formula; space group; functional; remark; highest phonon wavenumber at q = 0 (without LO–TO splitting) [cm-1]
tetragonal CaSnO2; P4mm, #99; rev-vdW-DF2; without LO-TO splitting; 457